Crystal  Case  Theory  Remark  Reaction energy of the ligand's uptake [eV]
anatase TiO₂(101) without adsorbates  reaction Ti* + Htfac(g) → Ti(tfac)* + H* (on O) (tfac = trifluoroacetylacetonate) at a top Ti atom (originally bonded to 5 O), 1.55 nm² cell  HSE06-D3(BJ)//r²SCAN+rVV10  not checked against measurements  -1.36
fluorinated monoclinic ZrO2(-111), with 18.0 F per nm²  reaction Zr(NMe2)* + F* + Ga(NMe2)3(g) → Zr(NMe2)2* + GaF(NMe2)2(g) at a top Zr atom (originally bonded to 6 F; already out on the surface, 6.4 Å from its lattice site), in a rebuilt form of the surface, 1.33 nm² cell  rev-vdW-DF2//r²SCAN+rVV10  not checked against measurements; includes a rearrangement of the surface; the surface has many rebuilt forms, and lower ones may exist; the surface is metastable, as it has a lower form  0.22
InF3(01-12)  reaction In(CF3COO)* + F* + CF3COOH(g) → In(CF3COO)2* + HF(g) at a top In atom (originally bonded to 6 F), 1.17 nm² cell  HSE06-D3(BJ)//r²SCAN+rVV10  not checked against measurements; a state may be metastable  0.09
HfF₄ (1̄11)  reaction Hf(OCH3)2* + F* + Si(CH3)3(OCH3)(g) → Hf(OCH3)3* + SiF(CH3)3(g) at a top Hf atom (originally bonded to 6 F), 1.78 nm² cell  r²SCAN+rVV10  not checked against measurements; a state may be metastable  -0.26
LaCl₃ (101̄0)  reaction LaBr* + Cl* + HBr(g) → LaBr2* + HCl(g) at a top La atom (originally bonded to 8 Cl), 1.96 nm² cell  ωB97M-V//r²SCAN+rVV10  not checked against measurements  -0.09
fluorinated rutile SnO₂(110) surface with F coverage of 9.3 nm⁻²  reaction Sn* + F* + HNMe2(g) → Sn(NMe2)* + HF(g) at a top Sn atom (originally bonded to 5 O and 1 F), 1.29 nm² cell  rev-vdW-DF2//r²SCAN+rVV10  not checked against measurements; a ligand is more a radical than an anion; electrons also move or pair; its electronic state is in doubt; sensitive to the slab's thickness  -0.47
fluorinated (111)-oriented slab of bixbyite Y₂O₃ with 3.1 × 10¹⁴ fluorine atoms per cm²  reaction YI2* + F* + SiI4(g) → YI3* + SiFI3(g) at a top Y atom (originally bonded to 3 O and 3 F), 1.94 nm² cell  RPBE//r²SCAN+rVV10  not checked against measurements; a state may be metastable  0.18
ZrF₄ in the amorphous phase  reaction ZrH* + F* + H2(g) → ZrH2* + HF(g) at a top Zr atom (originally bonded to 6 F), 1.39 nm² cell  ωB97M-V//r²SCAN+rVV10  not checked against measurements; one site of one small amorphous model  2.05
GaN(0001), with three Cl for every four top Ga atoms  reaction Ga* + Cl* + HNMe2(g) → Ga(NMe2)* + HCl(g) at a top Ga atom (originally bonded to 3 N and 2 Cl), 1.05 nm² cell  RPBE//r²SCAN+rVV10  not checked against measurements; the polar slab has an unscreened field  2.03
α-AlF₃(011̄2) plus one AlF₃ unit  reaction Al(PEt3)* + PEt3(g) → Al(PEt3)2* at the added Al atom (originally bonded to 5 F), 1.92 nm² cell  RPBE//r²SCAN+rVV10  not checked against measurements; a state may be metastable  -0.59
5-fold site on the ScF₃(100) surface  reaction Sc* + PEt3(g) → Sc(PEt3)* at a top Sc atom (originally bonded to 5 F), 1.62 nm² cell  RPBE//r²SCAN+rVV10  not checked against measurements; includes a rearrangement of the surface  -0.42
bare Cr2O3(01-12)  reaction Cr(CH3COO)2* + CH3COOH(g) → Cr(CH3COO)3* + H* (on O) at a top Cr atom (originally bonded to 5 O), 1.32 nm² cell  HSE06-D3(BJ)//r²SCAN+rVV10  not checked against measurements; a state may be metastable; the last uptake includes an O atom's return to its site  -2.40